DFT results

- rutile TiO2 with 4 interstitial H and 1 Ti vacancy in 16 formula units, lowest arrangement found, stress-free, space group P1, the ideal rutile cell's axes a ≤ b, single domain at 0 K and fixed strain: r2SCAN+rVV10 with PBEsol's Born charges and ε∞ (remark: this method missed its lab check; the rutile cell can't hold a distortion that may lower it; functionals disagree over twofold along one direction; the cell is polar, so this may be a frozen ferroelectric's response; undoped rutile TiO2 comes out much too soft) smallest eigenvalue of the static dielectric tensor 139, middle eigenvalue of ε_static 211, maximum static dielectric eigenvalue ε_max 277
- perovskite cell of 8 KTaO₃ units with 4 of its tantalum atoms replaced by niobium, SQS (one configuration), zero-stress relaxation, monoclinic Cc, pseudocubic a ≤ b ≤ c, single domain at 0 K, constant strain (clamped): LDA (remark: the same calculation in r2SCAN+rVV10 missed its lab check; the cell is polar, so this may be a frozen ferroelectric's response; the soft mode is very sensitive to the pseudopotentials) smallest eigenvalue of the static dielectric tensor 154, middle eigenvalue of ε_static 217, maximum static dielectric eigenvalue ε_max 234
- perovskite cell of 8 SrZrO₃ units with 1 of its zirconium atoms replaced by silicon, stress-free R3̄ reference state, axes apc ≤ bpc ≤ cpc, monodomain at 0 K, fixed-strain boundary conditions: LDA (remark: the same calculation in r2SCAN+rVV10 missed its lab check) smallest eigenvalue of the static dielectric tensor 32.1, middle eigenvalue of ε_static 32.1, maximum static dielectric eigenvalue ε_max 70.4
- perovskite (SrZrO₃)_8 cell with 1 O missing and Zn occupying 1 of the Zr positions, lowest-energy config. found, stress = 0, SG P1, pseudocubic a ≤ b ≤ c, single domain, 0 K, const. strain: r2SCAN+rVV10 with PBEsol's Born charges and ε∞ (remark: this method missed its lab check) smallest eigenvalue of the static dielectric tensor 25.4, middle eigenvalue of ε_static 29.3, maximum static dielectric eigenvalue ε_max 33.1